1. R3m-phase InGaZnO4 doped on the Ga site at Ta/(Ta + Ga) = 11.1 at.% (1.4×10²¹ Ta atoms/cm³), periodically doped crystal, Ga and Zn segregated by layer, neutral dopants in a C_s configuration, cell held at the pristine r2SCAN size and shape, no spin-orbit interaction: r2SCAN meta-GGA (remark: not checked against measurements; another form is close in energy, and other methods may prefer it) band velocity relative to the undoped band's (corrected for the array's band folding, at the Fermi surface) 0.98, spectral weight kept by the unfolded band (at the Fermi surface) 94 %, share of the band on Ta (at the Fermi surface) 2.3 %, share of the band on the replaced atom before doping (at the Fermi surface) 2.0 %
2. otherwise uncovered (110) surface of GaAs, reaction In(CH3)2* → InCH3* + CH3* (decomposition of an adsorbed fragment; the group's CH3 moves to a surface Ga atom that is three or more bonds from its site, and its In atom bonds to a surface As atom that is two bonds from its site) at two bonded surface atoms (Ga-CH3 and As-In(CH3)2), cell cross-section 1.35 nm² parallel to the surface: r2SCAN+rVV10 (remark: the saddle covers only part of the step; the surface rearranged as it relaxed) C-Ga distance at the transition state (a bond that the reaction forms) 2.17 Å, In-As distance at the transition state (a bond that the reaction forms) 2.81 Å, In-C distance at the transition state (a bond that the reaction breaks) 2.38 Å, lower bound on the transition state's imaginary frequency 250 cm-1